Computed values

[r²SCAN+rVV10] Ba2BeNpSe5 [Cmc21], 237Np Mössbauer spectrum: Np Mössbauer isomer shift with respect to NpAl2 = 0.00 mm/s
[r²SCAN+rVV10] Cs4NpS4 [I-42m], 237Np Mössbauer spectroscopy: Np Mössbauer isomer shift with respect to NpAl2 = -19 mm/s
[r2SCAN meta-GGA] KPb2NpO6 [C2/m], 237Np Mössbauer spectroscopy: Np Mössbauer isomer shift with respect to NpAl2 = -81 mm/s, eQV_zz(Np) = 175.39 mm/s, principal EFG component Vzz at the Np site = 89.6 ×10²¹ V/m², electric field gradient asymmetry η at the neptunium nucleus = 0.53
[r²SCAN+rVV10] K3Ca2NpSe6 [C2/m], 237Np Mössbauer spectrum: Np Mössbauer isomer shift with respect to NpAl2 = -13 mm/s